Computed values

When a neutral silicon-site vacancy in hexagonal CaNi2Si (P63/mmc, no. 194) (in the silicon-rich limit) is calculated with DFT (r2SCAN) (remark: ends as Ni on Si's site, 4.6 Å from a vacancy of Ni), the formation energy is 2.90 eV.
When tetragonal Ti2Pt2Ag (P4/mbm, no. 127) is calculated with DFT (r2SCAN), the Pt-site V_zz is -4.33 ×10²¹ V/m² and the Pt quadrupolar asymmetry parameter η_Q is 0.21.
We ran DFT (r2SCAN) on triclinic CsPu2O6 (P-1, no. 2) and found that its shortest Pu–O bond length is 1.88 Å and its shortest Cs–O bond length is 3.37 Å.
We ran r²SCAN with HSE06 band edges on Bi on La's site in Ba2LaBiO6 (C2/m) (in the growth that favours it most) (remark: further charges may be stable) and found that its charge-state 0 formation energy (E_F at the VB maximum) is 0.05 eV.
When the 193Ir Mössbauer spectrum of orthorhombic Y2Rh3Ir2B4 (Fmmm, no. 69) is calculated with DFT (r2SCAN), the Ir quadrupole splitting is -2.23 mm/s, the Ir-site V_zz is -12.7 ×10²¹ V/m² and the Ir quadrupolar asymmetry parameter η_Q is 0.95.
When trigonal AgNbTeO6 (P-31c, no. 163) is calculated with HSE06 + spin-orbit coupling, the intrinsic carrier density at 900 K is 1.5e+15 cm⁻³.
We ran DFT (r2SCAN) on Y3Ga3Ge (Imm2) and found that its total magnetic moment per atom is 0.00 μB/atom.
When La4NiPt (P21/m) is calculated with DFT (r2SCAN), the ω_p is 1.89 eV, the RMS Fermi velocity is 2.16 ×10⁵ m/s, the ρ_0 × λ is 33.7 ×10⁻¹⁶ Ω m², the minimum plasma frequency is 1.63 eV, the largest principal plasma frequency is 2.06 eV and the product of bulk resistivity and mean free path (ρ_0λ) along the optimal axis is 30.0 ×10⁻¹⁶ Ω m².
We ran r²SCAN+rVV10 on I4mm BaSrTi2O6(100) [perovskite (110)] on Pnnm PtO2(100) and found that its interfacial dipole is -2.15 eV.
We ran DFT (r2SCAN) on orthorhombic LaIr5Si2 (Immm, no. 71) and found that its Si quadrupolar asymmetry parameter η_Q is 0.37.
We ran r²SCAN + spin-orbit coupling on rhombohedral Mn2Rh4GaGe (R-3m, no. 166) and found that its Mn orbital moment for magnetization along the c axis is 0.021 μB and its local orbital moment on Mn for spin quantisation along the a axis is 0.021 μB.
We ran r²SCAN + spin-orbit coupling on trigonal FeNi3Ga2 (P-3m1, no. 164) and found that its Fe orbital moment for magnetization along the c axis is 0.040 μB and its local orbital moment on Fe for spin quantisation along the a axis is 0.045 μB.
When cobalt on the germanium site in pseudowollastonite-type BaGeO3 (C2/c, no. 15) (8f (0.12, 0.46, 0.25)) is calculated with r²SCAN with HSE06 band edges, the ZPL for capture of a valence-band hole (initial charge state -1) is 2.73 eV, the relaxation energy E_rel (hole capture, initial charge -1) is 0.96 eV, the ⟨ħω⟩ (h⁺ capture, initial q = -1) is 58 meV, the lower bound on the electron–phonon coupling strength (Huang–Rhys S) for hole capture at defect charge -1 is 16.4, the classical activation energy for non-radiative capture of a hole by the defect with charge -1 is 0.81 eV and the emission maximum assuming radiative hole capture by a center of charge -1 is 1.77 eV.
We ran DFT (r2SCAN) on orthorhombic Zr3Ir2PdZn2Al (Amm2, no. 38) and found that its Ir-site V_zz is 37.3 ×10²¹ V/m², its Ir quadrupolar asymmetry parameter η_Q is 0.15, its Ir quadrupolar coupling constant C_Q (absolute value) is 736 MHz and its highest ν_NQR(Ir) is 369 MHz.
We ran r²SCAN + spin-orbit coupling on rhombohedral EuAl2As2O7 (R32, no. 155) and found that its Eu orbital moment for magnetization along the c axis is -0.008 μB and its local orbital moment on Eu for spin quantisation along the a axis is -0.005 μB.
When niobium on the titanium site in columbite TiO2 (in the growth regime where the defect forms most readily) is calculated with r²SCAN with HSE06 band edges (remark: further charges may be stable), the charge-state +1 formation energy (E_F at the VB maximum) is -3.36 eV.
We ran DFT (r2SCAN) on monoclinic CsTl2WBr8 (P2/m, no. 10) and found that its θ_CW is 1.6 K.
We ran r²SCAN+rVV10 on CuInUSe3 (Cmcm) and found that its average Cu Bader charge is 0.31 e, its average In Bader charge is 0.68 e, its average U Bader charge is 1.92 e and its average Se Bader charge is -0.97 e.
When the 193Ir Mössbauer spectrum of BaIrGeBi (P4/nmm) is calculated with r²SCAN+rVV10, the Ir quadrupole splitting is 1.10 mm/s, the Ir-site V_zz is 7.14 ×10²¹ V/m² and the Ir quadrupolar asymmetry parameter η_Q is 0.00.
When monoclinic La2Ir2Si2B (C2/m, no. 12) is calculated with DFT (r2SCAN), the Ir-site V_zz is -6.28 ×10²¹ V/m² and the Ir quadrupolar asymmetry parameter η_Q is 0.97.
When tetragonal Cr2CoB2 (P4/mbm, no. 127) is calculated with r²SCAN + spin-orbit coupling, the Cr orbital moment for magnetization along the c axis is 0.002 μB and the local orbital moment on Cr for spin quantisation along the a axis is -0.004 μB.
When the 197Au Mössbauer spectrum of monoclinic AuP2O6 (C2/c, no. 15) is calculated with DFT (r2SCAN), the Au quadrupole splitting is 1.57 mm/s, the Au-site V_zz is 14.7 ×10²¹ V/m² and the Au quadrupolar asymmetry parameter η_Q is 0.10.
We ran r²SCAN with HSE06 band edges on manganese on the hafnium site in monoclinic Mg2HfO4 (C2/m, no. 12) (remark: further charges may be stable) and found that its acceptor ionization energy (0/−1) is 2.76 eV, its E_c − ε(0/−1) is 2.72 eV, its ε(−1/−2) − E_v is 4.11 eV and its E_c − ε(−1/−2) is 1.38 eV.
When As vacancy in FeAs4 (C2221) (site 8c at 0.22 0.48 0.7) is calculated with r²SCAN with HSE06 band edges, the no. of unpaired electrons for defect charge +1 is 2 and the no. of unpaired electrons for defect charge -3 is 2.